Calculated properties

amorphous SiO2 surface bearing 1.4 free OH groups per square nanometer, etch step (*O)3Si(OH) + HF(g) + H2O(g) → (*O)3SiF + H2O(g) + H2O(g) (HF replacing OH, with H2O as the proton's relay), initial coordination shell of the reacting Si: 4 O at 1.62, 1.64, 1.64 and 1.66 Å, scissile bond 1.62 Å, supercell area 1.45 nm² / RPBE//r²SCAN+rVV10 (remark: not checked against measurements; a lower adsorbed state, with the proton already passed, may exist; one patch of a glass that a learned potential made; one site of one small amorphous model; the surface is metastable, as it has a lower form) / simultaneous adsorption energy of both reactant molecules (below zero when bound): -0.06 eV